Computed values

Compound	Space group	System	Theory	Surface energy σ [J m⁻²]
orthorhombic MgVO3 (111) surface	#63	top layer O, then O and MgV	DFT-r2SCAN	0.8
Rb2Ag(SCN)3	P21/c	(001) surface, ending in S over Ag	DFT-r2SCAN	0.1
monoclinic BaPO3F (110) surface	#14	top layer F, then O and O	DFT-r2SCAN	0.4
orthorhombic YAlSi (010) surface	#63	top layer half a plane of Al, then Si	DFT-r2SCAN	1.5
Ba2CaWO6	I4/m	(001) surface, ending in half a plane of Ba over O	DFT-r2SCAN	1.1
HfZrO4	P-1	(001) surface, ending in O over O and Zr	DFT-r2SCAN	1.7
ThPSe	P4/nmm	(001) surface, ending in Se over Th	DFT-r2SCAN	0.4
orthorhombic Cd2ZnO3 (100) surface	#44	top layer Cd2ZnO3, then Cd2ZnO3	DFT-r2SCAN	0.9
ZrTiN2	P4/mmm	(110) surface, ending in ZrTiN2 over ZrTiN2	DFT-r2SCAN	1.4
hexagonal EuAuAs (10-10) surface	#194	top layer AuAs, then 2 Eu	DFT-r2SCAN	1.1
trigonal Mg2Ga2Se5 (0001) surface	#164	top layer Se, then Ga	r2SCAN+rVV10	0.1
LaRh2ZnSi	P4/nmm	(100) surface, ending in LaRh2ZnSi over LaRh2ZnSi	DFT-r2SCAN	1.5
orthorhombic NdNiC2 (100) surface	#38	top layer half a plane of Nd, then NiC2	DFT-r2SCAN	1.8
monoclinic Cu5Sn2Te7 (100) surface	#5	top layer Te, then Cu	r2SCAN+rVV10	0.6
orthorhombic SrPdIn4 (100) surface	#63	top layer SrPdIn4, then SrPdIn4	DFT-r2SCAN	0.8
inverse trirutile Cr2WO6	P42/mnm	(110) surface, ending in O (out of 3 O) over 2 O (out of 3 O) and Cr4W2O6	r2SCAN+U	1.3